- a 4-layer stack of MoS2 in AbA CaC AbA BcB stacking, sites lettered from the bottom, anions in capitals: r2SCAN+rVV10 lattice constant (fixed at the monolayer value) 3.171 Å, potential step ΔV (upper minus lower vacuum) -55.8 mV, 2D sheet polarization normal to the plane (positive toward the top) -0.494 pC/m
- an antiparallel bilayer of WSe2 sliding from AbA BaB to AbA CbC stacking, sites lettered from the bottom, anions in capitals: optB86b-vdW (remark: not checked against measurements) lattice constant (fixed at the monolayer value) 3.297 Å